| Crystal | Symmetry | Case | Functional | Remark | Result |
|---|---|---|---|---|---|
| wurtzite AlN | - | S incorporated on the N sublattice adjacent to Zr incorporated on the Al sublattice, charge 0, spin 1, about C3v symmetry, nucleus: S with 3 Al at 2.19 Å and 1 Zr at 2.43 Å, part of the defect, 2.43 Å from the atom with the most spin | PBEsol on HSE06 geometries | - | quadrupole coupling eQVzz/h of ³³S 3.14 MHz; net spin on the atom (in its Voronoi cell) 0.145 electrons |
| wurtzite GaN | - | Hg incorporated on the Ga sublattice, charge 0, spin 1/2, about Cs symmetry, nucleus: Ga with 4 N at 1.92 to 1.96 Å, 5.18 Å from the atom with the most spin, mean of 2 alike | hybrid DFT (HSE06) | the isotropic part lacks core polarization | isotropic ⁶⁹Ga hyperfine coupling a -10.4 MHz; axial ⁶⁹Ga hyperfine coupling b (A∥ = a + 2b) 1.83 MHz |
| InAl3As4 | P-43m | Cr at an interstitial site, ordered alloy | hybrid DFT (HSE06) | - | distance from the Cr atom to its nearest neighbour, As (charge +2) 2.53 Å; distance from the Cr atom to its nearest neighbour, As (charge +1) 2.60 Å |
| β-Si3N4(0001) with 6.0 NH2 and 6.0 NH per nm² | - | band of the antisymmetric Si-N stretch of NH bonded to two Si (2 modes per cell) at the reacting site before the step N-H* + MoCl5 → N-MoCl4* + HCl, 1.5 nm² cell | r²SCAN+rVV10 | such values missed their lab check in r2SCAN+rVV10; less sure, as it couples to atoms that were held | harmonic wavenumber of the band's lowest mode 945 cm-1; harmonic wavenumber of the band's highest mode 953 cm-1; harmonic wavenumber (as seen by a field normal to the surface) 953 cm-1; harmonic wavenumber (as seen by a field parallel to the surface) 947 cm-1 |
| monoclinic HfO2 | P21/c | C incorporated on the O sublattice adjacent to La incorporated on the Hf sublattice, q = +2, S = 1/2, 3-fold coordinated O site with a mean Hf–O distance of 2.08 Å, approximate C1 symmetry | PBEsol on HSE06 geometries | - | net spin on all the C atoms 0.55 electrons; net spin on all the Hf atoms 0.12 electrons; net spin on all the La atoms 0.02 electrons; net spin on all the O atoms 0.32 electrons |
| a bilayer of GaSe-type Ga2SSe (Se-Ga-Ga-S from the bottom) on GaSe-type Ga2SSe (S-Ga-Ga-Se from the bottom) in AbbA CbbC stacking | - | sites lettered from the bottom, anions in capitals | HSE06 on r²SCAN+rVV10 geometries | not checked against measurements | valence band maximum relative to the vacuum above (at 0.17 of the way from Γ to K) -6.336 eV; share of the valence band maximum on layer 1 from the bottom 50 %; share of the valence band maximum on layer 2 from the bottom 50 %; conduction band minimum relative to the vacuum above (at M) -3.678 eV; share of the conduction band minimum on layer 1 from the bottom 50 %; share of the conduction band minimum on layer 2 from the bottom 50 % |
| reaction AlH3(N(CH3)3)* → AlH2(N(CH3)3)* + H* on Al-terminated RuAl(100) precovered with 7.4 CO per nm² | - | 1.07 nm² surface supercell | rev-vdW-DF2 | - | Al-H distance in the transition state (breaking bond) 2.68 Å; magnitude of the transition state's imaginary frequency (rigid slab) 871 cm-1; net Bader charge on the adsorbate in the transition state -0.60 e; zero-point correction to the forward barrier -0.09 eV |
| orthorhombic Sb2S3 | - | Cu at an interstitial site, chemical potentials referenced to the elemental phases | r²SCAN+rVV10 with HSE06 band edges | a lower state may be missing; not checked against measurements | formation energy with Fermi level in mid gap 0.09 eV; most stable charge with Fermi level in mid gap 1 e |
| SiC | F-43m | F on C's site at the Si core of the Lomer edge dislocation, Burgers vector 1/2⟨110⟩, line along ⟨110⟩, glide plane (001), core structure: 5/7 ring, one defect per 12.3 Å of line | DFT (r2SCAN) | this method missed its lab check in Si; an electronic state is unsure; the crystal between the cell's cores is strongly sheared | binding energy to the dislocation (positive if they attract, Fermi level at mid-gap, charge +1 at the core and +2 in the bulk) 3.29 eV; binding energy to the dislocation (positive if they attract, charge +3) 2.72 eV; binding energy to the dislocation (positive if they attract, charge +2) 2.82 eV; binding energy to the dislocation (positive if they attract, charge +1) 3.30 eV |
| monoclinic ZrO2 | P21/c | Mg on Zr's site next to Ti on Zr's site, charge -1, spin 1/2, about C1 symmetry, nucleus: Zr with 7 O at 2.03 to 2.26 Å, 2.21 Å from the atom with the most spin | PBEsol on HSE06 geometries | this charge is never the stable one; the isotropic part lacks core polarization | axial ⁹¹Zr hyperfine coupling b (A∥ = a + 2b) 0.40 MHz |
| Ga2O3 with an amorphous structure | - | Ga atom (bonded to 5 O at 1.87 to 1.98 Å) (the lower in coupling of 2 such), defect-free, melt-quenched sample 6 | HSE06 on r²SCAN geometries | such values missed their lab check; a learned potential made the glass | quadrupole coupling C_Q of ⁷¹Ga -15.5 MHz |
| amorphous In-Ga-Zn oxide (In:Ga:Zn = 4:1:1) | - | In atom (with a share of the trapped electrons; neighbours O at 2.08, 2.10, 2.12 and 2.22 Å; nearest metal In at 2.99 Å; 1.99 Å from the defect) at an O vacancy with one H 2.5 Å away (charge -1; as H on metal; the missing O was bonded to 4 In; the metals nearest to the vacant site are In at 1.9 Å, In at 2.0 Å, In at 2.0 Å, In at 2.4 Å and In at 3.7 Å) | LAK on r²SCAN geometries | such values missed their lab check, which had only other elements; a learned potential made the glass; the structure isn't a minimum in HSE06; it may ionize in a larger cell; metals trap two of the electrons, and in HSE06 such forms are almost never as stable as charge +1; includes a lasting rearrangement of the glass | quadrupole coupling C_Q of ¹¹⁵In 168 MHz; field-gradient asymmetry η 0.79 |
| H2O on the Ni-terminated (100) surface of δ-Ni2Si (axes b < a < c) bearing 15.3 Si atoms per nm² | - | 1.05 nm² surface supercell | optB88-vdW//rev-vdW-DF2 | the same calculation in rev-vdW-DF2 missed its lab check on clean surfaces | adsorption energy (negative if bound) -0.49 eV; change in adsorption energy from the clean surface (positive if weaker) 0.16 eV |
| reaction Co(CO)3(NO)* → Co(CO)2(NO)* + CO* on Co/Si-terminated CoSi(100) precovered with 5.1 CH3 per nm² | - | 1.17 nm² surface supercell | r²SCAN+rVV10//rev-vdW-DF2 | the same calculation in rev-vdW-DF2 missed its lab check on clean surfaces' barriers; the barrier may be too high, as the path starts above the reactants' lowest state; the layer rearranges into a higher form than its reference, and a lower one may exist; any barrier to entering the layer is left out; the slab's lower magnetic state isn't used | energy of the transition state relative to the gas-phase reactant -1.41 eV |
| Hf monomer at a close-packed step on V(110) | - | - | transition-state theory on PBEsol | the same calculation in r2SCAN+rVV10 missed its lab check on barriers; only a scale, as the barrier is under 3 kT | rate per path of hopping on the terrace (250 °C) 1.4e+11 s⁻¹; rate per path of hopping on the terrace (400 °C) 2.3e+11 s⁻¹ |
| short-circuited Rh(110)/HfO2(100)/Rh(110) capacitor with a tetragonal (P42/nmc) film | - | 8-cation-layer film on the polar-phase lattice, indexed pseudocubically, 4-fold axis in the plane parallel to the polar phase's long axis, fcc Rh coherently strained to the film, sharp interfaces, monodomain | LDA on r²SCAN+rVV10 geometries | not checked against measurements | out-of-plane electric field in the film (magnitude) 0.9 MV/cm |
| adsorbed CH3 on the silicon-terminated (111) surface of C54-phase TiSi2 already bearing 10.3 chlorine adatoms per square nanometer | - | 1.36 nm² surface supercell | rev-vdW-DF2 | the surface itself rearranges; the layer rearranges into a lower form than its reference; an adsorbed state may be short-lived; the layer has a lower arrangement that the search missed; may include a further rebuilding of the surface | shortest bond from adsorbate C to surface Si 1.90 Å; C-H bond length within the adsorbate 1.10 Å |
| HfC | Fm-3m | Ru solute, Δμi ≤ 0 and vacancy E_f ≥ 0 as the only bounds on the rich limits, no limits from other compounds | RPBE on r²SCAN geometries | not checked against measurements | equilibrium activation energy of diffusion as an interstitial, from its most stable site (Hf-rich) 5.93 eV; equilibrium activation energy of diffusion as an interstitial, from its most stable site (C-rich) 7.05 eV |
| a-InGaZnO (In:Ga:Zn = 1:1:2) | - | O atom (bonded to 1 In and 3 Zn; 3.30 Å from the defect) at an O vacancy holding two H (charge +2; as one H on metal and a hydroxyl; the missing O was bonded to 2 In and 2 Zn; nearest metals Zn at 1.9 Å, In at 2.2 Å, In at 2.5 Å, Zn at 2.6 Å and Ga at 3.3 Å) | LAK on r²SCAN geometries | such values missed their lab check; a learned potential made the glass | quadrupole coupling C_Q of ¹⁷O 2.88 MHz |
| bare (0001)-oriented ruthenium surface | - | Cl atom (bonded to Si, and to Ru of the surface; one of 2 alike) of intact adsorbed SiMeCl3, surface coverage 0.99 nm⁻² | r²SCAN ΔSCF on r²SCAN+rVV10 geometries | its lab check passed, but had no case like this; at best metastable, as a reacted form is lower | core-level Cl 2p3/2 binding energy (from the Fermi level, calibrated to one measured line) 200.43 eV |
| amorphous SiO2 with 4.1 OH per nm² | - | band of the O-H stretch of hydrogen-bonded OH bonded to Si (the 3rd highest in wavenumber of 3 such; one mode per cell) at the reacting site after the step O-H* + SiMe3(NEt2) → O-SiMe2(NEt2)* + CH4, 1.5 nm² cell | r²SCAN+rVV10 | such values missed their lab check in r2SCAN+rVV10; one small patch, and a learned potential made the glass; the product may have lower forms | harmonic wavenumber 2834 cm-1; harmonic wavenumber with D in place of H 2084 cm-1 |
| gas-phase dissociative ionization e⁻ + SnCl3(NMe2) → SnCl3 + NMe2⁺ (rearranged) + 2 e⁻ | - | - | ωB97M-V//ωB97X-D3(BJ) | not checked against measurements | thermochemical threshold energy at 0 K 8.23 eV |
| amorphous ternary oxide containing indium and zinc in a mole ratio of 1 to 5 | - | 60 Zn atoms, defect-free, melt-quenched sample 6 | DFT (r2SCAN) | such values missed their lab check; a learned potential made the glass | mean size of the quadrupole coupling C_Q of ⁶⁷Zn (over all) 20.7 MHz; mean size of the quadrupole coupling C_Q of ⁶⁷Zn (over the 5 bonded to 3 O) 50.6 MHz; mean size of the quadrupole coupling C_Q of ⁶⁷Zn (over the 50 bonded to 4 O) 18.5 MHz; mean size of the quadrupole coupling C_Q of ⁶⁷Zn (over the 5 bonded to 5 O) 13.3 MHz |
| N2H4 + CH3O → CH3OH + NH2NH reaction with all species adsorbed on Hf/N-terminated HfN(100) | - | - | optB88-vdW//rev-vdW-DF2 | the same calculation in rev-vdW-DF2 missed its lab check; a lower minimum lies just before the saddle; the top lies below the separated reactants or products | activation barrier from the separately adsorbed reactants 0.66 eV |
| a-InGaZnO (In:Ga:Zn = 2:3:1) | - | O atom (bonded to 1 In, 2 Ga and 1 Zn; 2.48 Å from the defect) at an O vacancy holding two H (charge 0; as two H on metals; the missing O was bonded to 2 In and 1 Ga; nearest metals Ga at 1.8 Å, In at 2.1 Å, In at 2.5 Å, Ga at 3.0 Å and Zn at 3.0 Å) | DFT (r2SCAN) | such values missed their lab check; a learned potential made the glass | quadrupole coupling C_Q of ¹⁷O 1.88 MHz; field-gradient asymmetry η 0.62 |
| decomposition of WBr5* to WBr4* + Br* over silicon-terminated tetragonal WSi2(112) with preadsorbed chlorine (6.4 atoms/nm²) | - | 1.24 nm² surface supercell | RPBE//rev-vdW-DF2 | the layer has a lower arrangement that the search missed; the surface itself rearranges; the layer rearranges into a higher form than its reference, and a lower one may exist; may include a further rebuilding of the surface; it binds differently on the clean surface | energy of the transition state less that on the clean surface, both relative to the gas 2.75 eV |
| the reaction Zr(cyclo[CCHCHCHCH])(CH3)2(Cp)* → Zr(CH3)2(Cp)* + cyclo[CCHCHCHCH]* on Si-terminated ZrSi2(021) (axes c < a < b) | - | - | rev-vdW-DF2 | this method missed its lab check; the path may rise further; only an estimate, as no saddle converged | activation barrier from the adsorbed reactant 1.42 eV |
| polar orthorhombic (Pca21) HfO2 with La on 3.12% of the cation sites and V on 3.12% of the cation sites | - | fully relaxed, one Hf30LaVO64 SQS, uniform switching through the tetragonal P4_2/nmc structure | DFT (PBEsol) | not checked against measurements; the tetragonal structure is distorted | switching barrier 47.9 meV per formula unit; energy of the reversed state relative to the start, with the dopants left in place -8.9 meV per formula unit; spontaneous polarization (half the charge switched along c) 49.3 μC/cm² |
| amorphous ternary oxide containing gallium and zinc in a mole ratio of 2 to 1 | - | Zn atom (bonded to 4 O at 1.90 to 1.97 Å), defect-free, melt-quenched sample 7 | HSE06 on r²SCAN geometries | such values missed their lab check; a learned potential made the glass | quadrupole coupling C_Q of ⁶⁷Zn 16.5 MHz |
| Mo(110) with no preadsorbed species | - | band of the C-H stretch of CH3 bonded to In and Mo (the higher in wavenumber of 2 such; one mode per cell) at the reacting site after the step InMe3 → InMe2* + Me*, 1.1 nm² supercell | DFT (PBEsol) | such values missed their lab check in r2SCAN+rVV10; the product may have lower forms | harmonic wavenumber 2965 cm-1 |
| reaction H2* + Br* → HBr* + H* on Si-terminated Mo5Si3(110) | - | - | harmonic transition-state theory on r²SCAN+rVV10//rev-vdW-DF2 | the same calculation in rev-vdW-DF2 missed its lab check on barriers; DFT didn't follow the whole path | log10 of the forward rate constant in s⁻¹ (200 °C, per site at unit coverages) -6.0; log10 of the forward rate constant in s⁻¹ (300 °C, per site at unit coverages) -3.3; log10 of the forward rate constant in s⁻¹ (400 °C, per site at unit coverages) -1.5; log10 of the backward rate constant in s⁻¹ (300 °C, per site at unit coverages) 7.5 |
| Aurivillius-phase SrBi2Ta2O9 | Cmc21 | Ce incorporated on the Sr sublattice | r²SCAN with HSE06 band edges | not checked against measurements | zero phonon line (hole capture at charge +1) 2.13 eV; relaxation energy (hole capture at charge +1) 0.80 eV; mean phonon energy (hole capture at charge +1) 58 meV; lower bound on the Huang Rhys factor (hole capture at charge +1) 13.6; classical barrier to nonradiative capture (hole capture at charge +1) 0.56 eV; emission width at 300 K (hole capture at charge +1) 0.56 eV |